Calculated properties

r2SCAN run on GaAg9Mg2 (P4/mmm) finished: states at the Fermi level = 0.26 per eV per atom
r²SCAN+rVV10 run on PuAgCsTe3 (Cmcm) finished: magnetic moment = 0.00 μB per atom